CaNi3Zn2 (P6/mmm) by r2SCAN meta-GGA → total magnetic moment per atom 0.0 Bohr magnetons per atom
Zn<sub>4</sub>CdS<sub>5</sub> (I-4, No. 82) by r2SCAN+rVV10 → heat of formation -0.9 eV per atom